compound & system & method & remark & result \\
\hline
c-In2O3 & N–H defect pair (N_O–H_i), net spin moment: 0 μB for charge +2, 1 μB for charge +1, metastable defect configuration for charge +2 & DD-r2SCAN & one charge is never the lowest (negative U) & transition level above valence band (+2/+1) 1.37 eV; transition level below conduction band (+2/+1) 2.15 eV \\
LaF3(0001) slab & ligand transfer F* + AlCl(CH3)2 → Cl* + AlF(CH3)2, which hands Cl to a top La atom (originally bonded to 9 F; already with 1 Cl in place of as many F), lateral cell area of 1.33 nm² & r2SCAN+rVV10 & other bonds change too; the saddle covers only part of the step; the saddle may be that of another motion & Cl-La distance at the transition state (a bond that the reaction forms) 4.37 Å; Al-F distance at the transition state (a bond that the reaction forms) 1.77 Å; Al-Cl distance at the transition state (a bond that the reaction breaks) 2.27 Å; F-La distance at the transition state (a bond that the reaction breaks, shorter of two) 3.20 Å; F-La distance at the transition state (a bond that the reaction breaks, longer of two) 4.23 Å; lower bound on the transition state's imaginary frequency 44 cm-1 \\
amorphous In-Ga-Zn-O (In:Ga:Zn = 1:3:6) & Zn atom (bonded to 4 O at 1.92 to 2.04 Å), defect-free, melt-quenched sample 6 & LAK on r2SCAN geometries & such values missed their lab check; a learned potential made the glass & quadrupole coupling C_Q of ⁶⁷Zn 28.0 MHz \\
AlH3(N(CH3)3) adsorbed on Al-terminated Al3Ti(110) precovered with 3.6 N(CH3)2 per nm² & simulation cell of 1.4 nm² in the surface plane & r2SCAN+rVV10//rev-vdW-DF2 & the same calculation in rev-vdW-DF2 missed its lab check on clean surfaces; an adsorbed state may be short-lived; it may split as it lands; it binds differently on the clean surface & change in adsorption energy from the clean surface (positive if weaker) 1.14 eV \\
gaseous SbMe2(NiPr2) & name: (diisopropylamido)dimethylantimony & ωB97M-V//ωB97X-D3(BJ) & not checked against measurements & vertical ionization energy 7.37 eV \\
gaseous Al2(C11H23NO3)2(Me)2 in the saturated vapor over solid Al2(C11H23NO3)2(Me)2 (C11H23NO3 has SMILES COCCN(CC(C)(C)[O-])CC(C)(C)[O-]) & molecular crystal, space group P-1, Z = 1 in the primitive cell & r2SCAN+rVV10//rev-vdW-DF2 & the same calculation in rev-vdW-DF2 missed its lab check on differences between like compounds; melting and decomposition are ignored & mole fraction (at the temperature where the vapor pressure is 1 Torr) 0.99 \\
amorphous SiO2 with a surface OH density of 4.1 nm⁻² & reaction O-H* + O-Sn(iPr)(NMe2)2* → (O)2Sn(iPr)(NMe2)* + HNMe2 (later ligand exchange; following O-H* + Sn(iPr)(NMe2)3 → O-Sn(iPr)(NMe2)2* + HNMe2; the grafted Sn is bonded to one O of the surface), periodic cell with a 1.45 nm² cross section & r2SCAN+rVV10 & may be largely strain; one patch of a glass that a learned potential made & highest occupied level of the slab (after the step, with any gaseous product gone, relative to vacuum) -5.41 eV; lowest unoccupied level of the slab (after the step, with any gaseous product gone, relative to vacuum) -2.03 eV; change in the cell's outward dipole (after the step, with any gaseous product gone, from the surface before the step) -0.44 e Å \\
amorphous In-Ga oxide (In:Ga = 1:5) & Ga atom (bonded to 4 O and 1 H; to 5 O without the defect; 2.02 Å from the defect) at an O vacancy holding two H (charge +2; as one H on metal and a hydroxyl; the missing O was bonded to 3 Ga; nearest metals Ga at 1.8 Å, Ga at 2.1 Å, Ga at 2.1 Å, Ga at 3.1 Å and Ga at 3.6 Å) & LAK on r2SCAN geometries & such values missed their lab check; a learned potential made the glass & quadrupole coupling C_Q of ⁷¹Ga -29.0 MHz \\
alpha-Al2O3 & Ru-for-Al substitution, charge +2, spin 3/2, about C3 symmetry, nucleus: Al with 6 O at 1.80 to 2.08 Å, 2.74 Å from the atom with the most spin & PBEsol on HSE06 geometries & the isotropic part lacks core polarization & isotropic ²⁷Al hyperfine coupling a 1.93 MHz; axial ²⁷Al hyperfine coupling b (A∥ = a + 2b) 0.83 MHz \\
additional Cl atom in a-Ta50Si20N30 & ensemble average over cells & r2SCAN on a learned potential's geometries & a lower path may have been missed; the chain of hops may not join up in DFT; a learned potential made the glass & mean hop length along the easiest endless path 1.4 Å \\
bare C54-TiSi2(001) & surface Ti atom (bonded to 8 Si, and to I and Ti of the adsorbate; level with the adsorbate-free surface's top heavy atom; one of 2 alike) beside intact adsorbed TiI4, coverage 0.64 per nm² & RPBE ΔSCF on r2SCAN+rVV10 geometries & its lab check passed, but had no case like this; the thin slab distorts; the surface is metastable, as it has a lower form; partly dissociated, with a bond stretched by over 18%; its calibration, in a metal, may not carry over & core-level Ti 2p3/2 binding energy (from the Fermi level, calibrated to one measured line) 453.90 eV \\
adsorbate-free amorphous InGaZnO4 & reaction AlMe2(OiPr) → AlMe(OiPr)* + Me* (dissociative adsorption), periodic cell with a 1.16 nm² cross section & transition-state theory on HSE06-D3(BJ)//r2SCAN+rVV10 & r2SCAN+rVV10 missed its lab check on barriers; a lower path may exist; one patch of a glass that a learned potential made & log10 of the rate constant of crossing the barrier in s⁻¹ (from the adsorbed state, 100 °C) 6.1; log10 of the rate constant of crossing the barrier in s⁻¹ (from the adsorbed state, 200 °C) 7.3; log10 of the rate constant of crossing the barrier in s⁻¹ (from the adsorbed state, 300 °C) 8.1; log10 of the rate constant of crossing the barrier in s⁻¹ (from the adsorbed state, 400 °C) 8.7 \\